Calculated properties

r²SCAN gives Y6AgIn in I4/mmm a log-log slope of magnetic moment versus volume of 0.05 and a bulk modulus −V(∂P/∂V) of 50.8 GPa.

r²SCAN gives Ti5FeSb2 in I4/mcm a log-log slope of magnetic moment versus volume of 1.60 and a bulk modulus −V(∂P/∂V) of 122 GPa.

r²SCAN+U predicts that Ruddlesden-Popper Sr3Fe2O7 has a log-log slope of magnetic moment versus volume of 0.19 and a bulk modulus −V(∂P/∂V) of 138 GPa.

r²SCAN+U gives Sr2LaFe2O7 in I4/mmm a log-log slope of magnetic moment versus volume of 0.06 and a bulk modulus −V(∂P/∂V) of 150 GPa.

r²SCAN predicts that Sc3Mn2RhGe3 in Amm2 has a log-log slope of magnetic moment versus volume of 0.68 and a bulk modulus −V(∂P/∂V) of 106 GPa.

r²SCAN predicts that Sr3OsO6 in P-1 has a log-log slope of magnetic moment versus volume of 0.16 and a bulk modulus −V(∂P/∂V) of 108 GPa.

r²SCAN gives Co2NiCu in R3m a log-log slope of magnetic moment versus volume of 0.57 and a bulk modulus −V(∂P/∂V) of 202 GPa.

r²SCAN predicts that Hf2Cr3Fe in C2/m has a log-log slope of magnetic moment versus volume of 4.01 and a bulk modulus −V(∂P/∂V) of 100 GPa.